Cu₂NiPS₄ (space group I4̄)
functional: DFT-r2SCAN
nearest-neighbour P–S distance: 2.11 Å
nearest-neighbour Ni–S distance: 2.22 Å
nearest-neighbour Cu–S distance: 2.28 Å

BiCrCl6 (space group C2)
functional: r²SCAN+U+rVV10
electron effective mass me* at 10° from the (001) normal: 6.5 m_e
electron effective mass along the b axis: 6.8 m_e
electron effective mass in a direction tilted 10 degrees from the a axis: 43 m_e

SrNiCu₃ (space group Cmcm)
functional: DFT-r2SCAN
unscreened Drude plasma energy: 3.55 eV
minimum unscreened plasma energy over polarizations: 3.27 eV
lowest plasmon energy: 9.80 eV
−ε1/ε2 at 633 nm: 0.46
solar-weighted absorptance of an optically thick sample: 36 %
visible light transmission (VLT) through a 10 nm film: 32 %

BiSF (space group Pnma)
functional: r²SCAN+rVV10
shear modulus G: 36.6 GPa
Young's modulus: 88.5 GPa
Poisson coefficient: 0.21
ρ: 7.71 g/cm^3
incompressibility K: 44.6 GPa
elastic anisotropy (universal index): 1.1